Relaxed structures from a DFT study of these cases:
- a Ge dangling bond (backed by three Ge) with Sb in place of the Ge near the interface of GeO2 on Ge(001)
- a Ge dangling bond (backed by three Ge) near the interface of GeO2 on Ge(001)

They can include metastable forms and reference structures, such as a clean host or a free molecule. Learned potentials proposed many of the starting structures, and made any amorphous part.

A periodic cell (Ge123H5O63Sb, charge +2), relaxed in r2SCAN:
192
Lattice="11.3532 0 0 0 11.3532 0 0.4811 -0.3806 28.5721" pbc="T T T"
O 5.023 4.818 0.115
O 5.791 0.588 0.554
O 3.17 2.814 0.84
O 8.579 8.226 0.806
H 11.173 5.428 1.026
Sb 3.994 9.259 1.077
Ge 2.001 7.394 1.233
Ge 7.21 1.375 1.287
Ge 9.764 9.476 1.293
Ge 1.994 1.627 1.465
Ge 4.288 4.022 1.508
Ge 10.195 4.354 1.497
Ge 7.465 7.098 1.669
Ge 0.206 8.387 2.645
Ge 8.612 11.201 2.644
Ge 0.182 2.75 2.749
Ge 2.935 5.638 2.74
Ge 5.927 2.784 2.84
Ge 3.083 11.167 2.759
Ge 5.755 8.365 2.872
Ge 8.769 5.577 3.021
Ge 10.078 1.266 4.081
Ge 1.526 9.863 4.141
Ge 4.511 1.264 4.171
Ge 1.557 4.192 4.182
Ge 7.211 9.87 4.164
Ge 7.274 4.167 4.311
Ge 4.394 6.912 4.252
Ge 10.229 7.042 4.254
Ge 3.029 2.73 5.552
Ge 8.72 2.686 5.615
Ge 2.967 8.42 5.588
Ge 8.69 8.455 5.58
Ge 0.116 11.249 5.591
Ge 5.816 5.549 5.705
Ge 0.218 5.588 5.695
Ge 5.872 11.252 5.679
Ge 1.574 1.326 6.963
Ge 10.117 4.139 7.027
Ge 7.276 7.024 7.003
Ge 4.41 9.818 7.014
Ge 10.076 9.848 7.045
Ge 7.298 1.308 7.065
Ge 4.408 4.109 7.068
Ge 1.621 7.005 7.079
Ge 2.984 -0.093 8.412
Ge 8.68 5.584 8.424
Ge 8.689 -0.104 8.519
Ge 0.192 2.728 8.456
Ge 5.855 2.715 8.483
Ge 3.022 5.564 8.506
Ge 0.155 8.416 8.469
Ge 5.849 8.415 8.457
Ge 7.272 4.181 9.845
Ge 1.598 9.838 9.841
Ge 4.399 1.298 9.852
Ge 10.135 1.321 9.891
Ge 1.586 4.139 9.899
Ge 4.457 6.994 9.892
Ge 10.083 6.984 9.864
Ge 7.244 9.829 9.902
Ge 0.205 -0.123 11.306
Ge 5.78 -0.113 11.309
Ge 3.021 2.716 11.331
Ge 8.708 2.792 11.272
Ge 5.862 5.557 11.322
Ge 11.504 5.57 11.305
Ge 3.026 8.442 11.292
Ge 8.671 8.394 11.322
Ge 7.21 1.392 12.588
Ge 1.637 1.252 12.739
Ge 4.434 4.153 12.744
Ge 1.596 7.01 12.654
Ge 7.245 6.981 12.743
Ge 10.144 9.801 12.695
Ge 10.111 4.165 12.754
Ge 4.388 9.841 12.787
Ge 8.632 -0.041 13.915
Ge 11.578 2.694 14.117
Ge 2.978 5.603 14.117
Ge 5.86 2.723 14.175
Ge 8.692 5.609 14.194
Ge 0.243 8.383 14.162
Ge 5.788 8.372 14.184
Ge 2.999 -0.114 14.316
Ge 7.312 9.868 15.342
Ge 10.072 1.247 15.378
Ge 1.631 4.131 15.514
Ge 7.261 4.181 15.576
Ge 4.272 7.033 15.638
Ge 10.186 6.972 15.595
Ge 4.534 1.267 15.678
Ge 1.563 9.778 15.753
Ge 9.164 8.954 16.613
Ge 8.941 2.877 16.799
Ge 10.89 10.779 16.761
Ge 6.031 -0.222 16.944
Ge 11.361 5.268 16.943
Ge 5.649 5.475 16.925
Ge 3.337 3.042 16.953
O 10.11 4.08 17.3
Ge 2.954 8.4 17.326
O 4.497 4.263 17.532
H 6.925 0.63 17.84
O 6.366 6.477 18.2
O 8.402 8.829 18.213
O 8.445 2.16 18.334
H 0.58 5.592 18.3
O 10.804 0.173 18.372
O 2.523 2.47 18.408
Ge 4.705 9.73 18.436
O 2.087 7.408 18.58
O 3.947 -0.254 19.258
O 10.678 7.487 19.333
O 6.757 3.938 19.562
O 1.111 9.725 19.64
Ge 9.206 8.393 19.706
O 5.518 8.761 19.682
Ge 8.252 3.035 19.833
Ge 6.36 7.231 19.792
Ge 0.957 7.991 19.81
Ge 11.095 10.786 19.927
Ge 2.617 2.973 20.086
O 9.66 4 20.153
O 3.863 4.175 20.277
O 1.134 3.786 20.468
O 7.967 7.46 20.483
O 9.739 9.841 20.54
Ge 5.517 4.413 20.732
Ge 3.971 0.238 20.928
O 11.543 0.718 20.973
O 5.637 6.141 20.963
O 2.872 1.576 21.092
O 8.049 1.914 21.149
O 5.609 0.697 21.324
Ge 10.966 3.897 21.312
O 1.245 7.596 21.484
O 3.494 10.228 21.892
Ge 6.582 1.911 22.107
O 10.878 5.436 22.083
O 5.888 3.521 22.188
O 10.695 2.74 22.581
O 5.678 8.417 22.584
Ge 11.245 1.087 22.656
Ge 0.413 6.738 22.784
O 10.055 -0.022 23.226
Ge 4.412 9.502 23.182
O 3.434 2.799 23.636
O 10.432 7.573 23.604
O 1.287 0.963 23.705
O 7.012 1.517 23.731
O 7.691 6.425 23.699
Ge 6.103 7.178 23.776
O 1.687 6.262 23.89
H 3.943 3.517 24.033
O 4.659 6.143 23.963
O 3.215 8.634 24.113
O 5.021 10.834 24.142
Ge 3.174 6.942 24.544
Ge 6.571 0.092 24.624
Ge 2.1 2.228 24.597
Ge 9.227 6.728 24.59
O 7.923 10.332 24.611
O 0.994 3.555 24.843
Ge 9.521 -0.291 24.875
O 10.028 5.242 25.068
O 6.015 8.23 25.192
O 10.48 9.773 25.541
H 9.497 0.961 25.726
Ge 11.223 4.301 25.929
O 8.733 7.611 26.037
O 2.741 1.543 26.075
O 6.443 0.693 26.267
O 3.065 6.705 26.28
Ge 7.098 8.021 26.53
O 1.71 10.157 26.492
O 10.369 2.993 26.749
O 11.769 7.717 26.922
Ge 11.517 9.439 26.872
Ge 2.652 0.137 27.079
O 0.82 5.082 27.188
O 6.38 6.647 27.339
Ge 1.696 6.6 27.391
O 4.216 10.768 27.421
O 6.933 9.47 27.504
Ge 5.959 10.95 27.517
O 8.129 4.372 27.636
Ge 9.364 3.233 28.17
Ge 6.96 5.415 28.44
O 10.795 9.922 28.404
O 8.61 1.665 28.507
O 1.815 0.571 28.558

A periodic cell (Ge123H5O63Sb), relaxed in HSE06:
192
Lattice="11.3532 0 0 0 11.3532 0 0.4811 -0.3806 28.5721" pbc="T T T"
O 1.355 0.974 -0.003
O 5.013 4.845 0.157
O 5.801 0.578 0.549
O 8.585 8.237 0.832
O 3.163 2.824 0.867
H 11.177 5.432 1.042
Sb 3.981 9.271 1.135
Ge 7.203 1.36 1.324
Ge 2.007 7.404 1.28
Ge 9.766 9.479 1.337
Ge 1.994 1.637 1.494
Ge 4.28 4.027 1.541
Ge 10.203 4.362 1.539
Ge 7.466 7.115 1.695
Ge 0.196 8.393 2.668
Ge 8.602 11.194 2.667
Ge 0.185 2.746 2.77
Ge 5.916 2.781 2.847
Ge 2.937 5.631 2.761
Ge 3.064 11.178 2.787
Ge 5.75 8.363 2.895
Ge 8.759 5.587 3.042
Ge 10.07 1.266 4.102
Ge 4.503 1.267 4.202
Ge 1.551 4.194 4.213
Ge 1.518 9.863 4.17
Ge 7.202 9.868 4.199
Ge 7.266 4.164 4.327
Ge 4.383 6.914 4.279
Ge 10.225 7.045 4.287
Ge 3.023 2.731 5.557
Ge 8.711 2.688 5.617
Ge 2.961 8.421 5.596
Ge 8.685 8.456 5.587
Ge 0.104 11.251 5.601
Ge 5.811 5.545 5.71
Ge 0.208 5.584 5.705
Ge 5.865 11.257 5.689
Ge 1.567 1.328 6.976
Ge 10.105 4.138 7.043
Ge 7.269 7.023 7.015
Ge 4.403 9.82 7.03
Ge 7.296 1.312 7.081
Ge 4.401 4.107 7.081
Ge 1.613 7.004 7.092
Ge 10.068 9.846 7.064
Ge 2.977 -0.092 8.404
Ge 0.184 2.729 8.448
Ge 8.669 5.582 8.416
Ge 5.843 8.415 8.449
Ge 8.682 -0.1 8.513
Ge 5.851 2.714 8.476
Ge 3.015 5.565 8.498
Ge 0.148 8.411 8.461
Ge 7.266 4.18 9.848
Ge 1.591 9.836 9.841
Ge 4.393 1.298 9.852
Ge 10.131 1.322 9.893
Ge 1.579 4.139 9.9
Ge 4.453 6.99 9.891
Ge 10.072 6.98 9.867
Ge 7.238 9.829 9.903
Ge 8.706 2.792 11.249
Ge 0.199 -0.125 11.282
Ge 5.772 -0.116 11.287
Ge 3.017 2.718 11.308
Ge 5.851 5.552 11.301
Ge 11.493 5.566 11.283
Ge 3.022 8.44 11.264
Ge 8.663 8.395 11.303
Ge 7.201 1.397 12.569
Ge 1.589 7.009 12.634
Ge 1.628 1.255 12.721
Ge 4.422 4.155 12.737
Ge 10.104 4.162 12.745
Ge 7.236 6.975 12.728
Ge 10.129 9.812 12.685
Ge 4.381 9.835 12.774
Ge 8.624 -0.031 13.883
Ge 5.851 2.721 14.137
Ge 11.571 2.686 14.08
Ge 2.964 5.606 14.082
Ge 5.783 8.37 14.147
Ge 11.587 8.388 14.12
Ge 8.68 5.606 14.155
Ge 2.991 -0.118 14.275
Ge 7.313 9.867 15.309
Ge 10.062 1.251 15.364
Ge 1.627 4.119 15.487
Ge 4.521 1.265 15.644
Ge 7.258 4.169 15.551
Ge 4.273 7.023 15.613
Ge 10.184 6.968 15.551
Ge 1.555 9.772 15.722
Ge 9.173 8.951 16.555
Ge 10.892 10.771 16.715
Ge 8.943 2.887 16.768
Ge 6.022 -0.223 16.899
Ge 3.337 3.034 16.904
Ge 11.349 5.266 16.879
Ge 5.641 5.456 16.868
O 10.091 4.102 17.29
Ge 2.95 8.394 17.274
O 4.498 4.246 17.492
H 6.904 0.629 17.811
H 0.588 5.632 18.219
O 6.39 6.421 18.16
O 8.426 8.818 18.165
O 10.823 0.142 18.346
O 8.454 2.165 18.312
O 2.543 2.459 18.376
Ge 4.699 9.721 18.383
O 2.096 7.414 18.557
O 10.681 7.479 19.326
O 3.961 11.064 19.263
O 6.754 3.911 19.556
O 5.52 8.726 19.604
Ge 6.367 7.209 19.721
Ge 9.207 8.386 19.656
O 1.111 9.701 19.651
Ge 8.252 3.02 19.808
Ge 0.962 7.971 19.779
Ge 11.1 10.766 19.895
Ge 2.624 2.956 20.042
O 9.646 3.985 20.173
O 3.858 4.16 20.263
O 1.128 3.735 20.442
O 7.964 7.458 20.424
O 9.736 9.83 20.493
Ge 5.511 4.409 20.698
Ge 3.986 0.223 20.915
O 5.641 6.133 20.903
O 11.569 0.668 20.969
O 2.907 1.575 21.06
O 8.034 1.911 21.132
O 5.609 0.693 21.338
Ge 10.974 3.867 21.293
O 1.231 7.559 21.452
O 3.517 10.236 21.912
Ge 6.578 1.919 22.095
O 10.92 5.382 22.103
O 5.882 3.522 22.154
O 10.709 2.695 22.546
Ge 11.293 1.062 22.641
O 5.677 8.404 22.594
Ge 0.424 6.716 22.766
Ge 4.43 9.5 23.193
O 10.141 -0.061 23.25
O 10.437 7.528 23.594
O 1.337 0.997 23.681
O 6.988 1.542 23.726
O 3.423 2.874 23.675
O 7.692 6.414 23.695
Ge 6.107 7.167 23.777
O 1.708 6.276 23.865
O 4.663 6.145 23.971
H 3.932 3.582 24.079
O 3.244 8.63 24.128
O 5.059 10.82 24.144
Ge 6.587 0.115 24.629
Ge 2.103 2.255 24.617
Ge 9.226 6.708 24.586
Ge 3.18 6.941 24.553
O 7.946 10.378 24.583
Ge 9.549 -0.289 24.881
O 0.957 3.536 24.88
O 10.016 5.234 25.096
O 6.035 8.209 25.188
O 10.447 9.776 25.614
H 9.53 0.987 25.699
Ge 11.207 4.301 25.97
O 8.724 7.604 26.012
O 2.749 1.564 26.081
O 6.456 0.676 26.277
O 3.058 6.685 26.277
Ge 7.099 8.004 26.535
O 1.674 10.236 26.476
O 10.356 3.01 26.795
O 0.477 7.754 26.94
Ge 11.529 9.461 26.913
Ge 2.659 0.165 27.095
O 0.812 5.111 27.192
O 6.406 6.624 27.334
Ge 1.717 6.608 27.427
O 4.218 10.778 27.387
O 6.921 9.461 27.479
Ge 5.955 10.938 27.528
O 8.114 4.349 27.702
Ge 9.362 3.229 28.229
Ge 6.955 5.418 28.478
O 10.833 9.917 28.452
O 8.63 1.66 28.567

A periodic cell (Ge123H5O63Sb, charge -2), relaxed in HSE06:
192
Lattice="11.3532 0 0 0 11.3532 0 0.4811 -0.3806 28.5721" pbc="T T T"
O 5.064 4.785 0.153
O 5.781 0.621 0.519
O 3.167 2.842 0.847
O 8.596 8.255 0.826
H 11.176 5.446 1.023
Sb 3.985 9.276 1.123
Ge 7.185 1.378 1.319
Ge 2.002 7.421 1.304
Ge 9.766 9.507 1.338
Ge 1.997 1.653 1.471
Ge 4.288 4.026 1.546
Ge 10.212 4.382 1.549
Ge 7.488 7.135 1.704
Ge 0.203 8.429 2.674
Ge 8.606 11.221 2.658
Ge 0.207 2.766 2.764
Ge 2.959 5.648 2.757
Ge 3.079 11.199 2.761
Ge 5.923 2.795 2.858
Ge 5.768 8.388 2.882
Ge 8.783 5.614 3.05
Ge 10.091 1.289 4.088
Ge 4.515 1.277 4.199
Ge 1.578 4.212 4.208
Ge 1.541 9.898 4.158
Ge 7.222 9.889 4.194
Ge 7.289 4.185 4.321
Ge 4.415 6.933 4.265
Ge 10.251 7.072 4.289
Ge 0.135 -0.069 5.591
Ge 8.748 2.717 5.602
Ge 3.054 2.755 5.552
Ge 3 8.455 5.564
Ge 8.717 8.486 5.583
Ge 5.893 -0.073 5.682
Ge 0.248 5.615 5.698
Ge 5.847 5.574 5.703
Ge 1.604 1.355 6.97
Ge 10.146 4.164 7.029
Ge 7.312 7.048 7.008
Ge 4.438 9.838 7.02
Ge 7.336 1.338 7.059
Ge 4.441 4.133 7.068
Ge 1.668 7.045 7.064
Ge 10.111 9.874 7.052
Ge 3.023 -0.064 8.393
Ge 0.231 2.767 8.437
Ge 8.725 5.613 8.406
Ge 0.213 8.447 8.435
Ge 5.893 8.444 8.438
Ge 8.726 -0.068 8.491
Ge 5.902 2.743 8.454
Ge 3.064 5.607 8.471
Ge 4.454 1.325 9.831
Ge 7.32 4.204 9.828
Ge 10.156 7.012 9.835
Ge 1.643 9.87 9.838
Ge 10.179 1.349 9.871
Ge 1.639 4.187 9.871
Ge 4.509 7.016 9.875
Ge 7.295 9.86 9.886
Ge 8.761 2.816 11.231
Ge 3.095 8.478 11.249
Ge 0.25 -0.077 11.272
Ge 5.826 -0.094 11.272
Ge 3.085 2.768 11.264
Ge 0.216 5.609 11.265
Ge 5.918 5.58 11.282
Ge 8.757 8.434 11.258
Ge 7.267 1.412 12.557
Ge 1.673 7.043 12.622
Ge 1.706 1.315 12.674
Ge 4.494 4.177 12.72
Ge 10.174 4.191 12.709
Ge 7.338 7.015 12.661
Ge 10.197 9.846 12.683
Ge 4.455 9.865 12.776
Ge 8.681 -0.004 13.898
Ge 0.297 2.733 14.045
Ge 5.922 2.731 14.128
Ge 8.744 5.631 14.101
Ge 3.103 5.68 14.067
Ge 5.892 8.366 14.093
Ge 0.359 8.469 14.102
Ge 2.989 -0.106 14.234
Ge 10.172 1.271 15.347
Ge 7.348 9.896 15.319
Ge 1.705 4.197 15.43
Ge 10.259 7.02 15.447
Ge 7.336 4.199 15.529
Ge 4.559 1.251 15.591
Ge 4.316 7.187 15.612
Ge 1.779 9.679 15.792
Ge 9.259 8.977 16.505
Ge 11.056 10.755 16.64
Ge 9.056 2.932 16.742
Ge 3.392 3.058 16.823
Ge 11.419 5.353 16.812
Ge 5.67 5.518 16.771
Ge 5.887 10.994 16.914
O 10.203 4.149 17.287
O 4.546 4.277 17.411
Ge 2.6 7.844 17.543
H 6.741 0.461 17.891
H 0.646 5.829 18.132
O 8.545 8.651 18.101
O 6.457 6.324 18.16
O 10.903 0.143 18.276
O 8.562 2.19 18.282
O 2.573 2.463 18.286
Ge 4.433 9.474 18.257
O 3.879 10.933 19.169
O 2.212 7.224 19.351
O 6.724 3.812 19.506
O 5.476 8.677 19.506
Ge 6.336 7.185 19.672
O 10.675 7.426 19.662
Ge 9.196 8.364 19.681
Ge 8.259 3.001 19.778
O 1.034 9.685 19.752
Ge 11.041 10.782 19.843
Ge 2.603 2.902 19.963
O 3.824 4.111 20.238
Ge 0.926 7.989 20.172
O 9.577 4.037 20.254
O 1.076 3.624 20.369
O 7.894 7.507 20.439
O 9.617 9.913 20.396
Ge 5.489 4.361 20.627
Ge 3.951 0.128 20.791
O 11.439 0.714 20.929
O 5.647 6.074 20.868
O 2.888 1.499 20.959
O 8.02 1.854 21.075
O 5.569 0.61 21.263
Ge 10.977 3.883 21.277
O 1.012 7.927 21.921
O 3.483 10.19 21.869
Ge 6.538 1.848 21.996
O 5.845 3.45 22.085
O 11.086 5.408 22.066
Ge 11.213 1.077 22.605
O 10.698 2.738 22.564
O 5.606 8.323 22.62
Ge 11.668 6.746 22.967
O 10.064 -0.037 23.249
Ge 4.367 9.461 23.16
O 6.946 1.473 23.64
O 3.353 2.851 23.6
O 1.259 0.975 23.656
O 10.241 7.441 23.721
O 7.55 6.284 23.824
Ge 5.997 7.104 23.826
H 3.828 3.606 23.958
O 4.54 6.106 24.036
O 1.568 6.282 24.108
O 3.189 8.622 24.142
O 5.013 10.763 24.13
Ge 6.538 0.08 24.58
Ge 2.055 2.228 24.563
Ge 3.096 6.958 24.639
O 7.899 10.338 24.593
Ge 9.077 6.598 24.705
Ge 9.496 -0.31 24.875
O 0.942 3.522 24.896
O 9.934 5.143 25.16
O 5.949 8.17 25.224
O 10.411 9.757 25.605
H 9.466 0.947 25.722
O 2.735 1.535 26.015
Ge 11.201 4.275 25.996
O 8.621 7.536 26.114
O 6.406 0.678 26.223
O 3.05 6.772 26.378
O 1.64 10.229 26.479
Ge 6.998 7.994 26.584
O 10.385 2.977 26.846
Ge 11.488 9.467 26.915
O 11.777 7.758 26.998
Ge 2.625 0.171 27.07
O 0.806 5.117 27.196
O 6.309 6.642 27.429
O 4.184 10.798 27.39
Ge 1.68 6.625 27.481
O 6.873 9.485 27.476
Ge 5.92 10.972 27.505
O 8.149 4.402 27.69
Ge 9.36 3.247 28.248
O 10.8 9.96 28.445
O 1.816 0.642 28.539
Ge 6.963 5.42 28.505
O 8.596 1.694 28.559
